DFT results

DFT (r2SCAN) run on tetragonal Si1 Ta1 Zr1(100) (P4/nmm, no. 129), 9.5 Å thick layer finished: work function = 4.0 eV
hybrid DFT (HSE06) run on Ge1 Rh1 Te3, neutral Rh antisite on the Te site in a sheet, 30-atom supercell (remark: doubtful: a missing or small moment may come from starting with too little spin, or none) finished: work function = 5.4 eV
HISS run on tetragonal Ag1 Ga2 Pt2(101) (P4/mbm, no. 127), 10.5 Å thick layer finished: work function = 4.6 eV
optB88-vdW run on tetragonal Ag2 Au2 Sr1(100) (I4/mmm, no. 139), 6.2 Å thick layer finished: work function = 3.9 eV
rMS-RPBEl run on MnRhP (Pnma), (001) surface, 14.0 Å film finished: work function = 4.3 eV
DFT (LDA) run on tetragonal Ni1 Si2 Ti1(100) (P4/nmm, no. 129), 10.7 Å thick layer finished: work function = 4.7 eV
DFT-PBEsol run on MnAl3 (P42/mnm), (100) surface, 12.4 Å film finished: work function = 4.1 eV
HSE12s run on Hf3RhCo2Al3 (P-62m), (10-10) surface, 17.8 Å film finished: work function = 4.0 eV
DFT-PBEsol run on rhombohedral Fe4 Ni1(10-11) (R-3m, no. 166), 6.3 Å thick layer finished: work function = 4.5 eV
DFT (LDA) run on tetragonal Al2 Mg1 Zn2(100) (I4/mmm, no. 139), 11.6 Å thick layer finished: work function = 4.3 eV
AM05 run on Sc3Se, (001) film, about 8 Å thick finished: work function = 2.2 eV
hybrid DFT (HSE06) run on MgZrAl, (10-10) film, about 14 Å thick (on the ordered crystal's own axes), with Ga for the outermost Al finished: work function = 3.9 eV
hybrid DFT (HSE06) run on W (Pm-3n), (311) surface, 4.4 Å film finished: work function = 4.3 eV [observed: W (bcc, Im-3m): work function 4.5 eV (single crystal, (311) face, probe-hole field emission microscopy)]
rMS-RPBEl run on GeSiC2 (Ama2), (100) surface, 10.6 Å film finished: work function = 4.8 eV
r²SCAN+SOC run on tetragonal Ag1 Au4 Nb1(110) (P4/mmm, no. 123), 8.1 Å thick layer finished: work function = 4.7 eV
DFT-PBEsol run on hcp Sn (P63/mmc), (11-20) surface, 6.7 Å film finished: work function = 4.1 eV [observed: Sn (hexagonal): work function 4.38 eV (photoelectric effect)]
DFT (r2SCAN) run on rhombohedral Cu1 Ni2 Ru1(11-20) (R3m, no. 160), 3.8 Å thick layer finished: work function = 4.2 eV
WC run on RuB (P-6m2), (11-20) surface, 7.1 Å film finished: work function = 4.4 eV
hybrid DFT (HSE06) run on Ga5 Ir6 Ni1, film with its surfaces parallel to the (001) planes, ~13 Å slab cut parallel to {110} of the cubic parent structure, with Cd occupying the outermost Ga sites (remark: doubtful) finished: work function = 4.7 eV
DFT-PBEsol run on hexagonal Bi1 Co3 La3(0001) (P6_3/m, no. 176), 6.3 Å thick layer finished: work function = 3.0 eV
DFT (r2SCAN) run on tetragonal As2 Gd1 Ni4(100) (P4_2/mnm, no. 136), 14.4 Å thick layer finished: work function = 4.7 eV
vdW-DF-cx run on Nb2 Se1, substitutional W on the Nb site (13-fold site) in a sheet, 1-in-16 replacement (remark: doubtful) finished: work function = 4.0 eV
DFT-PBEsol run on tetragonal Mg1 Rh5 Ti4(110) (P4/mmm, no. 123), 4.4 Å thick layer finished: work function = 4.3 eV
HSE12 run on tetragonal Ge1 Ir1 Mg1(100) (P4/nmm, no. 129), 6.1 Å thick layer finished: work function = 4.5 eV
OFR2 run on Au3Al2 (R-3m), (0001) surface, 10.3 Å film finished: work function = 4.3 eV
DFT (r2SCAN) run on hexagonal Ca6 Ni1 Sb2(10-10) (P-62m, no. 189), 7.1 Å thick layer finished: work function = 2.8 eV
hybrid DFT (HSE06) run on CaScAu4, (110) film, about 10 Å thick, with Cu for the outermost Au finished: work function = 3.2 eV
DFT (r2SCAN) run on CaZn2Si2 (I4/mmm), (100) surface, 8.3 Å film finished: work function = 3.7 eV
rMS-RPBEl run on Ca2Pd4InSn (P-3m1), (10-10) surface, 3.9 Å film finished: work function = 3.2 eV
DFT-PBEsol run on Co2AlSi (Fm-3m), (110) surface, 5.9 Å film finished: work function = 4.9 eV
DFT (r2SCAN) run on Ag3CuAl2 (P4mm), (110) surface, 6.4 Å film finished: work function = 4.3 eV
DFT (r2SCAN) run on orthorhombic Nb2 O8 Ta1 V1(010) (Imm2, no. 44), 10.2 Å thick layer (remark: not the ground state) finished: work function = 4.0 eV